Relaxed structures from a DFT study of Mo on Si's site at the 90° Shockley partial in Si (Fd-3m)

They can include metastable forms and reference structures, such as a clean host or a free molecule. Learned potentials proposed many of the starting structures, and made any amorphous part.

The defect in the dipole's cell (MoSi575), relaxed in r2SCAN:
576
Lattice="18.8602 -18.9094 0.0129 21.0645 18.9094 -0.0214 0 0 15.3992" pbc="T T T"
Si 19.635 -16.151 0.027
Si 21.824 -15.354 0.024
Si 15.075 -12.984 0.018
Si 21.733 -12.998 0.015
Si 17.297 -12.196 0.019
Si 23.918 -12.176 0.012
Si 10.556 -9.844 0.014
Si 17.267 -9.829 0.013
Si 23.887 -9.838 0.005
Si 19.493 -9.048 0.011
Si 19.526 -6.686 0.01
Si 28.306 -6.009 0.003
Si 8.257 -5.881 0.012
Si 15.076 -5.886 0.005
Si 21.755 -5.899 0.005
Si 28.302 -3.688 0.002
Si 34.757 -3.587 0.024
Si 8.181 -3.509 0.001
Si 15.174 -3.522 0.003
Si 21.869 -3.539 0.006
Si 30.49 -2.941 0.043
Si 3.669 -2.759 0.026
Si 24.108 -2.753 -0.002
Si 17.449 -2.749 0.003
Si 17.756 -0.401 0.012
Si 36.585 -0.405 0.043
Si 1.068 0.395 0.046
Si 20 0.399 -0.004
Si 20.276 2.75 0.004
Si 34.011 2.739 0.028
Si 7.34 2.787 0.003
Si 13.751 2.894 0.015
Si 22.53 3.539 0.005
Si 29.378 3.453 0.032
Si 15.96 3.608 0.005
Si 36.226 3.558 0.01
Si 29.384 5.844 0.004
Si 16.019 5.944 0.006
Si 22.628 5.898 0.002
Si 18.229 6.715 0.001
Si 24.875 6.669 0.007
Si 31.625 6.67 -0.001
Si 24.897 9.038 0.004
Si 18.244 9.063 0.005
Si 13.843 9.828 0.016
Si 27.132 9.824 0.014
Si 20.453 9.852 -0.001
Si 13.81 12.163 0.043
Si 20.412 12.209 0.001
Si 27.102 12.201 0.004
Si 15.992 12.975 0.007
Si 22.623 12.994 0
Si 22.523 15.353 0.002
Si 18.066 16.15 0.01
Si 3.336 -0.401 0.09
Si 7.627 0.425 0.076
Si 34.319 0.371 0.07
Si 13.354 0.613 0.262
Si 30.512 -0.633 0.362
Si 11.139 0.615 1.255
Si 11.72 -3.42 1.807
Si 10.583 2.866 1.76
Si 18.425 -12.983 1.943
Si 25.023 -12.966 1.923
Si 13.935 -12.205 1.943
Si 20.632 -12.196 1.939
Si 13.914 -9.826 1.932
Si 20.601 -9.839 1.933
Si 27.183 -9.829 1.903
Si 29.402 -9.107 1.922
Si 9.435 -9.035 1.944
Si 16.15 -9.039 1.94
Si 22.81 -9.042 1.932
Si 29.388 -6.789 1.925
Si 16.178 -6.668 1.941
Si 22.843 -6.689 1.929
Si 9.435 -6.631 1.932
Si 18.424 -5.896 1.935
Si 25.062 -5.908 1.919
Si 11.688 -5.818 1.87
Si 25.171 -3.552 1.92
Si 18.529 -3.534 1.937
Si 27.396 -2.778 1.943
Si 33.662 -2.787 1.946
Si 14.06 -2.697 1.907
Si 20.782 -2.747 1.924
Si 28.085 -0.481 1.916
Si 33.057 -0.49 1.918
Si 21.08 -0.398 1.909
Si 23.365 0.38 1.854
Si 37.685 0.412 1.935
Si 30.562 2.621 1.916
Si 23.653 2.731 1.912
Si 4.073 2.758 1.939
Si 16.976 2.759 1.933
Si 19.204 3.549 1.929
Si 25.955 3.465 1.907
Si 32.809 3.506 1.942
Si 6.226 3.602 1.907
Si 12.717 3.729 1.919
Si 26.008 5.848 1.915
Si 19.303 5.905 1.926
Si 32.77 5.884 1.925
Si 12.738 6.035 1.927
Si 28.269 6.616 1.948
Si 14.951 6.744 1.93
Si 21.529 6.696 1.924
Si 8.342 6.759 1.86
Si 28.276 9.021 1.936
Si 14.949 9.073 1.938
Si 21.556 9.057 1.925
Si 23.782 9.842 1.925
Si 17.146 9.858 1.928
Si 17.102 12.204 1.929
Si 23.751 12.208 1.926
Si 19.296 12.996 1.926
Si 25.975 13.006 1.928
Si 19.19 15.348 1.924
Si 21.38 16.145 1.923
Si 21.06 18.503 1.937
Si 16.32 -16.134 1.953
Si 18.523 -15.34 1.952
Si 31.566 -5.983 1.989
Si 31.52 -3.645 2.017
Si 4.826 -3.536 1.953
Si 7.051 -2.707 1.959
Si 14.537 -0.37 2.008
Si 4.469 0.411 2.009
Si 16.757 0.404 1.957
Si 6.785 -0.341 2.111
Mo 30.586 0.251 2.524
Si 11.236 -0.341 3.465
Si 26.678 0.311 3.7
Si 9.471 3.679 3.695
Si 26.091 -9.073 3.835
Si 12.781 -9.021 3.85
Si 26.095 -6.745 3.845
Si 12.794 -6.623 3.827
Si 21.864 -3.545 3.842
Si 24.094 -2.76 3.833
Si 10.657 -2.646 3.755
Si 24.404 -0.414 3.78
Si 36.588 -0.4 3.83
Si 34.298 0.385 3.771
Si 20.288 2.75 3.848
Si 34.013 2.749 3.849
Si 13.692 2.783 3.825
Si 22.544 3.535 3.833
Si 22.64 5.9 3.84
Si 9.452 6.003 3.762
Si 18.211 6.693 3.848
Si 24.89 6.672 3.834
Si 11.645 6.769 3.849
Si 18.234 9.045 3.847
Si 24.915 9.051 3.842
Si 20.443 9.841 3.85
Si 27.154 9.854 3.849
Si 20.404 12.198 3.849
Si 27.145 12.249 3.847
Si 22.613 12.985 3.848
Si 22.507 15.342 3.847
Si 18.082 16.156 3.844
Si 19.644 -16.144 3.878
Si 21.831 -15.343 3.875
Si 15.08 -12.987 3.867
Si 21.735 -12.992 3.865
Si 17.301 -12.199 3.868
Si 23.928 -12.197 3.857
Si 10.55 -9.86 3.867
Si 23.891 -9.854 3.853
Si 17.271 -9.835 3.861
Si 19.495 -9.053 3.858
Si 19.528 -6.693 3.854
Si 28.312 -6.045 3.851
Si 15.058 -5.863 3.864
Si 21.753 -5.901 3.85
Si 8.32 -5.801 3.865
Si 28.329 -3.738 3.852
Si 34.774 -3.574 3.864
Si 15.132 -3.487 3.868
Si 8.306 -3.386 3.857
Si 3.644 -2.767 3.869
Si 17.428 -2.738 3.862
Si 3.321 -0.407 3.878
Si 17.738 -0.389 3.916
Si 1.085 0.405 3.859
Si 13.436 0.426 3.9
Si 20.014 0.398 3.861
Si 27.044 2.654 3.854
Si 7.296 2.89 3.858
Si 29.393 3.313 3.913
Si 15.908 3.556 3.853
Si 36.232 3.558 3.855
Si 29.394 5.76 3.873
Si 15.996 5.909 3.853
Si 31.621 6.647 3.855
Si 11.638 9.088 3.853
Si 13.848 9.835 3.864
Si 13.822 12.165 3.883
Si 16 12.985 3.854
Si 30.451 -2.824 3.968
Si 7.699 0.599 4.128
Si 29.796 -0.642 4.685
Si 9.905 0.604 5.127
Si 27.617 -0.651 5.603
Si 10.448 2.847 5.628
Si 11.709 -3.429 5.741
Si 23.357 0.393 5.726
Si 37.702 0.408 5.75
Si 8.359 6.744 5.712
Si 16.309 -16.143 5.805
Si 18.515 -15.351 5.805
Si 18.418 -12.993 5.796
Si 25.024 -12.948 5.796
Si 13.946 -12.196 5.79
Si 20.625 -12.207 5.792
Si 20.587 -9.853 5.787
Si 13.919 -9.821 5.774
Si 27.196 -9.833 5.755
Si 22.794 -9.067 5.778
Si 29.402 -9.07 5.789
Si 9.43 -9.043 5.79
Si 16.154 -9.04 5.783
Si 16.184 -6.673 5.778
Si 22.81 -6.723 5.778
Si 29.399 -6.748 5.796
Si 9.431 -6.641 5.788
Si 25.018 -5.961 5.771
Si 31.592 -5.975 5.821
Si 18.43 -5.9 5.778
Si 11.68 -5.826 5.765
Si 4.81 -3.553 5.784
Si 25.07 -3.631 5.773
Si 18.54 -3.541 5.773
Si 27.276 -2.939 5.765
Si 33.703 -2.774 5.794
Si 7.02 -2.709 5.774
Si 14.02 -2.692 5.816
Si 20.793 -2.748 5.768
Si 21.102 -0.4 5.766
Si 33.425 -0.41 5.77
Si 4.307 0.406 5.831
Si 16.602 0.41 5.839
Si 23.627 2.744 5.763
Si 4.078 2.771 5.788
Si 16.965 2.752 5.778
Si 19.201 3.541 5.769
Si 25.908 3.502 5.75
Si 32.868 3.521 5.8
Si 6.236 3.626 5.802
Si 12.663 3.58 5.752
Si 12.707 5.925 5.758
Si 19.301 5.901 5.771
Si 25.991 5.872 5.762
Si 32.789 5.893 5.781
Si 28.252 6.628 5.773
Si 14.917 6.701 5.775
Si 21.531 6.687 5.766
Si 14.933 9.044 5.784
Si 21.556 9.048 5.77
Si 28.268 9.027 5.769
Si 17.139 9.829 5.77
Si 23.783 9.829 5.768
Si 17.106 12.175 5.765
Si 23.746 12.196 5.769
Si 19.295 12.991 5.773
Si 25.967 12.991 5.769
Si 19.196 15.348 5.77
Si 21.388 16.147 5.773
Si 21.1 18.512 5.768
Si 31.571 -3.643 5.853
Si 6.519 -0.375 5.888
Si 14.277 -0.332 5.944
Si 30.652 2.669 5.885
Si 31.235 0.366 6.211
Si 9.809 -0.374 7.315
Si 10.404 -2.68 7.599
Si 24.421 -0.413 7.642
Si 26.716 0.333 7.568
Si 9.466 3.67 7.587
Si 9.444 5.993 7.638
Si 19.643 -16.148 7.73
Si 21.83 -15.349 7.726
Si 15.075 -12.988 7.721
Si 21.74 -12.992 7.717
Si 17.296 -12.197 7.721
Si 23.925 -12.166 7.713
Si 10.55 -9.858 7.717
Si 17.263 -9.833 7.714
Si 23.898 -9.825 7.706
Si 19.488 -9.051 7.711
Si 12.786 -9.045 7.699
Si 26.106 -9.046 7.681
Si 12.815 -6.66 7.675
Si 19.518 -6.69 7.709
Si 26.124 -6.708 7.694
Si 8.255 -5.881 7.71
Si 15.072 -5.89 7.704
Si 21.744 -5.904 7.704
Si 28.337 -5.945 7.715
Si 28.379 -3.601 7.722
Si 34.8 -3.627 7.692
Si 8.179 -3.509 7.701
Si 15.173 -3.524 7.701
Si 21.847 -3.544 7.703
Si 3.668 -2.76 7.724
Si 17.449 -2.751 7.698
Si 24.079 -2.76 7.693
Si 17.76 -0.402 7.703
Si 36.713 -0.405 7.699
Si 20.006 0.399 7.677
Si 34.504 0.377 7.67
Si 20.275 2.75 7.696
Si 27.025 2.69 7.662
Si 34.02 2.716 7.73
Si 7.34 2.787 7.703
Si 13.753 2.893 7.712
Si 29.335 3.433 7.728
Si 22.528 3.537 7.69
Si 15.963 3.607 7.701
Si 36.228 3.557 7.719
Si 29.365 5.828 7.708
Si 16.021 5.943 7.7
Si 22.628 5.897 7.694
Si 11.649 6.733 7.677
Si 18.231 6.715 7.697
Si 24.875 6.666 7.692
Si 31.611 6.65 7.701
Si 24.896 9.036 7.697
Si 11.645 9.054 7.682
Si 18.245 9.064 7.699
Si 13.846 9.829 7.709
Si 20.455 9.849 7.697
Si 27.132 9.816 7.699
Si 13.82 12.165 7.733
Si 20.413 12.206 7.698
Si 27.101 12.196 7.696
Si 16.014 12.947 7.69
Si 22.624 12.992 7.697
Si 22.522 15.351 7.699
Si 18.096 16.139 7.7
Si 30.59 -2.852 7.825
Si 3.34 -0.4 7.794
Si 1.076 0.397 7.755
Si 7.622 0.425 7.779
Si 13.36 0.611 7.961
Si 31.142 -0.622 8.379
Si 11.143 0.613 8.952
Si 33.323 -0.604 9.427
Si 11.722 -3.419 9.506
Si 10.585 2.864 9.458
Si 18.423 -12.987 9.643
Si 25.024 -12.967 9.623
Si 13.897 -12.249 9.642
Si 20.63 -12.199 9.639
Si 13.893 -9.856 9.632
Si 20.596 -9.843 9.632
Si 27.185 -9.831 9.601
Si 16.133 -9.058 9.64
Si 29.404 -9.111 9.618
Si 9.431 -9.034 9.642
Si 22.804 -9.047 9.631
Si 29.397 -6.794 9.62
Si 16.166 -6.682 9.641
Si 22.829 -6.697 9.627
Si 9.434 -6.63 9.63
Si 18.412 -5.905 9.635
Si 25.044 -5.918 9.617
Si 11.687 -5.817 9.569
Si 25.13 -3.566 9.618
Si 18.517 -3.54 9.637
Si 33.739 -2.897 9.637
Si 20.766 -2.751 9.625
Si 27.344 -2.798 9.642
Si 14.063 -2.696 9.607
Si 21.044 -0.398 9.614
Si 27.581 -0.439 9.579
Si 23.308 0.392 9.568
Si 23.625 2.74 9.613
Si 4.074 2.757 9.641
Si 16.981 2.759 9.632
Si 32.731 3.391 9.638
Si 19.209 3.548 9.629
Si 25.917 3.489 9.61
Si 6.226 3.601 9.608
Si 12.72 3.726 9.617
Si 32.721 5.808 9.624
Si 19.304 5.906 9.625
Si 25.992 5.866 9.617
Si 12.741 6.031 9.624
Si 28.251 6.636 9.644
Si 14.954 6.739 9.625
Si 21.532 6.693 9.623
Si 8.343 6.757 9.559
Si 28.267 9.034 9.63
Si 14.954 9.066 9.631
Si 21.555 9.055 9.625
Si 23.783 9.838 9.624
Si 17.151 9.852 9.627
Si 17.109 12.195 9.63
Si 23.749 12.205 9.627
Si 19.302 12.991 9.627
Si 25.973 13.003 9.624
Si 19.197 15.341 9.627
Si 21.384 16.142 9.626
Si 21.063 18.501 9.65
Si 16.323 -16.142 9.656
Si 18.524 -15.344 9.654
Si 31.588 -6.027 9.7
Si 31.571 -3.707 9.744
Si 4.822 -3.539 9.652
Si 7.047 -2.707 9.659
Si 14.546 -0.37 9.707
Si 4.461 0.409 9.719
Si 16.77 0.404 9.657
Si 37.69 0.405 9.653
Si 30.38 2.653 9.711
Si 6.779 -0.342 9.815
Si 29.768 0.352 9.96
Si 11.241 -0.34 11.163
Si 9.472 3.675 11.393
Si 26.085 -9.083 11.532
Si 12.778 -9.023 11.548
Si 26.083 -6.757 11.54
Si 12.794 -6.624 11.525
Si 28.298 -6.061 11.537
Si 21.742 -5.907 11.55
Si 28.316 -3.756 11.54
Si 21.843 -3.551 11.545
Si 24.067 -2.763 11.536
Si 10.658 -2.645 11.454
Si 24.297 -0.408 11.522
Si 36.535 -0.415 11.527
Si 34.219 0.339 11.456
Si 26.513 0.364 11.485
Si 33.982 2.711 11.541
Si 13.694 2.783 11.524
Si 22.541 3.536 11.549
Si 36.207 3.536 11.546
Si 22.637 5.901 11.548
Si 9.452 5.998 11.46
Si 24.886 6.674 11.547
Si 11.646 6.76 11.545
Si 11.64 9.077 11.548
Si 24.913 9.053 11.547
Si 27.15 9.862 11.55
Si 27.142 12.254 11.546
Si 19.642 -16.149 11.58
Si 21.829 -15.348 11.576
Si 15.064 -13.007 11.562
Si 21.732 -12.997 11.564
Si 17.288 -12.212 11.565
Si 23.924 -12.202 11.557
Si 10.549 -9.861 11.562
Si 23.886 -9.86 11.552
Si 17.262 -9.846 11.559
Si 19.487 -9.06 11.557
Si 19.519 -6.7 11.553
Si 15.057 -5.864 11.564
Si 8.319 -5.799 11.564
Si 34.797 -3.607 11.594
Si 15.132 -3.487 11.569
Si 8.306 -3.385 11.555
Si 3.642 -2.771 11.572
Si 17.428 -2.737 11.566
Si 3.308 -0.411 11.591
Si 17.741 -0.389 11.625
Si 1.064 0.398 11.583
Si 13.441 0.426 11.598
Si 20.018 0.398 11.583
Si 26.988 2.694 11.57
Si 20.287 2.751 11.555
Si 7.297 2.886 11.558
Si 29.315 3.442 11.648
Si 15.912 3.556 11.552
Si 29.356 5.836 11.597
Si 15.998 5.909 11.553
Si 31.609 6.645 11.553
Si 18.213 6.694 11.551
Si 18.233 9.047 11.553
Si 13.856 9.804 11.565
Si 20.444 9.84 11.552
Si 13.838 12.123 11.588
Si 20.402 12.198 11.556
Si 16.009 12.959 11.567
Si 22.612 12.983 11.552
Si 22.503 15.341 11.553
Si 18.089 16.149 11.552
Si 30.449 -2.892 11.658
Si 7.701 0.596 11.828
Si 29.866 -0.645 12.11
Si 9.908 0.604 12.825
Si 27.707 -0.635 13.218
Si 10.449 2.847 13.328
Si 11.71 -3.428 13.439
Si 27.281 -2.92 13.44
Si 8.356 6.735 13.409
Si 16.292 -16.152 13.499
Si 18.503 -15.359 13.5
Si 18.411 -12.999 13.493
Si 25.021 -12.953 13.495
Si 13.943 -12.197 13.485
Si 20.62 -12.212 13.489
Si 20.584 -9.856 13.484
Si 13.918 -9.821 13.471
Si 27.189 -9.844 13.452
Si 22.792 -9.067 13.476
Si 29.397 -9.088 13.481
Si 9.431 -9.036 13.487
Si 16.154 -9.041 13.482
Si 29.387 -6.772 13.48
Si 16.185 -6.674 13.478
Si 22.81 -6.721 13.475
Si 9.433 -6.637 13.485
Si 25.019 -5.955 13.463
Si 31.589 -6.026 13.514
Si 18.43 -5.9 13.48
Si 11.681 -5.823 13.463
Si 31.554 -3.708 13.524
Si 4.811 -3.554 13.486
Si 25.075 -3.619 13.462
Si 18.541 -3.541 13.478
Si 33.67 -2.792 13.497
Si 7.021 -2.71 13.474
Si 14.021 -2.69 13.517
Si 20.794 -2.747 13.479
Si 21.105 -0.4 13.501
Si 33.353 -0.434 13.501
Si 4.31 0.403 13.531
Si 16.601 0.412 13.545
Si 23.363 0.393 13.499
Si 37.612 0.39 13.477
Si 23.628 2.746 13.484
Si 30.625 2.708 13.542
Si 4.077 2.768 13.488
Si 16.964 2.754 13.482
Si 19.201 3.542 13.476
Si 25.907 3.505 13.497
Si 32.856 3.522 13.488
Si 6.235 3.622 13.501
Si 12.664 3.58 13.452
Si 12.707 5.925 13.458
Si 19.301 5.902 13.475
Si 25.989 5.879 13.483
Si 32.786 5.895 13.475
Si 14.919 6.695 13.479
Si 21.53 6.688 13.473
Si 28.238 6.672 13.499
Si 14.935 9.036 13.493
Si 21.555 9.049 13.474
Si 28.26 9.056 13.481
Si 17.137 9.831 13.481
Si 23.782 9.83 13.473
Si 17.101 12.178 13.489
Si 23.746 12.196 13.472
Si 19.29 12.995 13.48
Si 25.968 12.991 13.472
Si 19.188 15.354 13.485
Si 21.381 16.147 13.482
Si 21.044 18.506 13.485
Si 6.521 -0.376 13.588
Si 14.276 -0.33 13.646
Si 31.139 0.384 13.725
Si 9.812 -0.373 15.012
Si 10.406 -2.68 15.298
Si 26.946 0.271 15.333
Si 9.466 3.671 15.287
Si 9.443 5.993 15.338
Si 26.092 -9.069 15.378
Si 12.793 -9.036 15.397
Si 12.818 -6.654 15.374
Si 26.097 -6.738 15.388
Si 24.555 -0.422 15.363
Si 27.089 2.655 15.373
Si 11.648 6.735 15.378
Si 11.641 9.056 15.384
